NiRhF$_6$ (P312) was studied in r2SCAN, where its maximum site-projected spin moment equals 1.809 μB.